At the DFT (PBEsol) level, trigonal mercury magnesium selenide HgMgSe2 (No. 156) shows a volume per atom of 28 A^3/atom.
According to r2SCAN meta-GGA, orthorhombic zirconium tungsten vanadium oxide Zr2WVO8 (No. 65) (ε_biax = -1.5% in the (001) plane) has a density of states within about 0.4 eV of the Fermi energy of 0.321 states/eV per atom, a spin polarization around the Fermi energy of 72.35 %, a max. atomic spin moment ms of 1.889 μ_B, a strain energy of 6.066 meV atom⁻¹ and an average in-plane normal stress (+ tensile, − compressive) of -5.135 GPa.
At the HSE06@PBE level, Ga2PAs (Cm) (+1.5% uniaxial strain along [100]) shows a calculated minimum direct energy gap of 1.731 eV. In experiments on GaP0.5As0.5 (alloy, F-43m), the smallest direct gap is 2.04 eV (polycrystal, 1e+17 carriers per cm³, 300 K, electroreflectance).
According to PET-OMat-S (machine-learned potential), trigonal indium aluminum nitride InAl2N3 (No. 156) (ε_biax = -1.5% in the (0001) plane) has a volume per atom of 12 A^3/atom.
At the PET-MAD-S 1.6 (machine-learned potential) level, monoclinic platinum silicide Pt6Si5 (No. 11) (under uniaxial strain of -1% in the [010] direction) shows a volume per atom of 15 A^3/atom.
According to DFT (PBE), tetragonal Pt2CuAl6 intermetallic (No. 139) (ε_biax = +1.5% in the (001) plane) has a softest optical mode frequency at q = 0 (negative if unstable) of 81.70 cm⁻¹.
According to r2SCAN meta-GGA, orthorhombic barium strontium zirconium oxide BaSrZr2O6 (No. 25) (under uniaxial strain of -1.5% in the [010] direction, other dimensions fixed) (remark: doubtful: the result may have an error that comes from the set-up or the analysis) has a me* of 0.54 mₑ.
According to DFT-LDA, tetragonal AsIn4PSb2 (No. 82) (ε_biax = -0.75% in the (001) plane) has a volume per atom of 29 A^3/atom.
According to DFT (PBEsol), TaNb5N6 (C2/m) (+1% biaxial strain in the (001) plane) has a distance from N to its farthest first-shell neighbor of 2.281 Å and a strain perpendicular to the (001) plane of -0.743 %.
According to r2SCAN+rVV10, tetragonal Ti3Ag5 intermetallic (No. 123) (lattice parameters set to Ti3Pd5 values) has a density of states within about 0.2 eV of the Fermi energy of 0.490 states/eV per atom, a spin polarization around the Fermi energy of 5.10 % and a max. atomic spin moment ms of 0.774 μ_B.
At the DFT (PBE) level, rhombohedral NiAl intermetallic (No. 166) shows an E_f of -0.4 eV atom⁻¹. When NiAl (B2, Pm-3m) is measured, the formation enthalpy is -120 kJ/mol.
According to MACE-MPA-0 (machine-learned potential), tetragonal hafnium tungsten nitride Hf5WN6 (No. 123) has a volume per atom of 11 A^3/atom.